Computed values

At the RPBE//r²SCAN+rVV10 level, the reaction O-H* + SiMe3(OMe) → O-SiMe3* + MeOH (first ligand exchange) on amorphous SiO2 with 4.1 OH per nm² (1.45 nm² cell) (remark: r2SCAN+rVV10 missed its lab check on barriers; one patch of a glass that a learned potential made) shows an activation barrier relative to the adsorbed state of 1.34 eV, a relative energy of the transition state (zero = separated reactants) of 1.44 eV, an E_a,rev (from adsorbed products) of 1.38 eV and an overall activation energy, largest rise from any state to a later one, with desorption included of 1.44 eV.

According to HSE06-D3(BJ)//r²SCAN+rVV10 with a CCSD(T) cluster correction, the etch step (*Si)SiBr3 → *SiBr + SiBr2(g) (SiBr2 leaving; once the site has reacted with 2 HBr) on H-terminated Si(100)-(2×1) (one H per dimer atom) (supercell cross-section 1.18 nm²) (remark: r2SCAN+rVV10 missed its lab check on barriers; the saddle may be that of another motion) has a ΔE‡ of 1.41 eV and an overall activation energy (maximum energy rise from any state to any later state, desorption included) of 1.81 eV.